Mg6Zn5Al (Cmmm) / DFT (r2SCAN) / reflectivity at 450 nm 83 % / reflectivity at 550 nm 76 % / reflectivity at 633 nm 79 % / reflectivity at 650 nm 81 %
Mg2TiGa (P4/mmm) / DFT (r2SCAN) / reflectivity at 450 nm 47 % / reflectivity at 550 nm 58 % / reflectivity at 633 nm 57 % / reflectivity at 650 nm 56 %
Ti4Nb3Bi (P4/mmm) / DFT (r2SCAN) / reflectivity at 450 nm 51 % / reflectivity at 550 nm 54 % / reflectivity at 633 nm 57 % / reflectivity at 650 nm 58 %
Ba2Ag4Ga3Al (P-4m2) / DFT (r2SCAN) / reflectivity at 450 nm 59 % / reflectivity at 550 nm 66 % / reflectivity at 633 nm 70 % / reflectivity at 650 nm 69 %